{"compound": "In2SnAs", "space_group": "P63/mmc", "method": "HSE", "frequency of the lowest Γ-point optical mode (negative values denote imaginary frequencies) [1/cm]": 31.91}
{"compound": "rhombohedral LiRuSi₂O₆", "space_group": "R3", "method": "CHGNet 0.3.0 (machine-learned potential)", "frequency of the lowest Γ-point optical mode (negative values denote imaginary frequencies) [1/cm]": 195.1}
{"compound": "tetragonal Mg₅Se₄Te", "space_group": "I4/m", "method": "PET-OMAD-S+D3(BJ) (machine-learned potential)", "frequency of the lowest Γ-point optical mode (negative values denote imaginary frequencies) [1/cm]": 74.47}
{"compound": "tetragonal SrLaN", "space_group": "P4/nmm", "method": "SG4", "frequency of the lowest Γ-point optical mode (negative values denote imaginary frequencies) [1/cm]": 22.85}
{"compound": "orthorhombic In₂Al₃As₃Bi₂", "space_group": "Imm2", "method": "PET-MAD-S 1.6 (machine-learned potential)", "frequency of the lowest Γ-point optical mode (negative values denote imaginary frequencies) [1/cm]": 30.62}
{"compound": "Cd4Mg3S6Se", "space_group": "R3m", "method": "PET-MAD-S 1.6 (machine-learned potential)", "frequency of the lowest Γ-point optical mode (negative values denote imaginary frequencies) [1/cm]": 24.31}
{"compound": "hexagonal Ti₆Ge₂Si", "space_group": "P-62m", "method": "PET-MAD-S 1.6 (machine-learned potential)", "frequency of the lowest Γ-point optical mode (negative values denote imaginary frequencies) [1/cm]": 133.7}
{"compound": "SnF4", "space_group": "C2/c", "system": "at 1 GPa", "method": "rVV10", "frequency of the lowest Γ-point optical mode (negative values denote imaginary frequencies) [1/cm]": 108.6}
{"compound": "tetragonal Mo₂Co", "space_group": "I4/mcm", "method": "EAM (force field)", "frequency of the lowest Γ-point optical mode (negative values denote imaginary frequencies) [1/cm]": 148.5}
{"compound": "monoclinic C₅H₆O₂", "space_group": "P2₁/c", "system": "at 1.5 GPa", "method": "r2SCAN+D3(BJ)", "frequency of the lowest Γ-point optical mode (negative values denote imaginary frequencies) [1/cm]": 48.79}
{"compound": "cubic NbMnIrAl", "space_group": "F-43m", "method": "MACE-MPA-0 (machine-learned potential)", "frequency of the lowest Γ-point optical mode (negative values denote imaginary frequencies) [1/cm]": 161.4}
{"compound": "tetragonal Fe₂CuAlC", "space_group": "P4/mmm", "method": "GGA-PBEsol", "frequency of the lowest Γ-point optical mode (negative values denote imaginary frequencies) [1/cm]": 102.8}
{"compound": "rhombohedral YZr₂Au₄Zn", "space_group": "R-3m", "method": "MACE-MPA-0 (machine-learned potential)", "frequency of the lowest Γ-point optical mode (negative values denote imaginary frequencies) [1/cm]": 37.56}
{"compound": "triclinic C₂₀H₂₀F₆O₄PS₁₂", "space_group": "P-1", "system": "at 0.5 GPa", "method": "r2SCAN+D3(BJ)", "frequency of the lowest Γ-point optical mode (negative values denote imaginary frequencies) [1/cm]": 37.56}
{"compound": "tetragonal Nb₃ZnIn₂", "space_group": "P4/mmm", "method": "PET-MAD-S 1.6 (machine-learned potential)", "frequency of the lowest Γ-point optical mode (negative values denote imaginary frequencies) [1/cm]": 64.66}
{"compound": "hexagonal CaTl₂Bi₂", "space_group": "P6₃/mmc", "method": "HSE", "frequency of the lowest Γ-point optical mode (negative values denote imaginary frequencies) [1/cm]": 14.17}